DFT results

| crystal | method | remark | result |
|---|---|---|---|
| free-standing 2H-MoSe2 monolayer with Mg at the Mo site | rev-vdW-DF2 | not checked against measurements | E^f[D^0] with hcp Mg and bcc Mo as reservoirs 2.95 eV |
| substitutional P at the S site in a freestanding 2H-MoS2 monolayer under a tensile biaxial strain of 2% | rev-vdW-DF2 | not checked against measurements | formation energy when neutral (from black P and α-S) 1.85 eV |
| Al substituting for W adjacent to V_S in free-standing monolayer 2H-WS2 | r2SCAN+rVV10 | not checked against measurements | formation energy when neutral (from fcc Al, bcc W and α-S) 4.87 eV |
| Co on W's site beside an adatom of H in free-standing monolayer 2H-WSe2 | r2SCAN+rVV10 | not checked against measurements | formation energy when neutral (from hcp Co, H2 gas and bcc W) 3.03 eV |
| free-standing 2H-MoTe2 monolayer with Bi at the Mo site | HSE06 | not checked against measurements | formation energy when neutral (from solid Bi and bcc Mo) 4.03 eV |
| O on B's site beside O on N's site in free-standing monolayer h-BN | HSE06 | the same atoms are lower as another defect; depends on the cell's size; not checked against measurements | formation energy when neutral (from O2 gas, α-B and N2 gas) 3.41 eV |
| an adatom of In on free-standing monolayer 1T-PtS2 | rev-vdW-DF2 | not checked against measurements | charge-neutral formation energy relative to the elemental solid of In 0.57 eV |
| Ni on S's site in free-standing monolayer 1T-HfS2 | r2SCAN+rVV10 | a lower bound, as the guest's own compounds aren't counted; not checked against measurements | neutral dopant formation energy in Hf-rich conditions with fcc Ni as the dopant reference 1.68 eV; neutral dopant formation energy in S-rich conditions with fcc Ni as the dopant reference 4.29 eV |
| Janus 2H MoSSe monolayer (no substrate) with substitutional Te_S | HSE06 | not checked against measurements | formation energy of the neutral defect relative to solid Te and α-S 0.88 eV |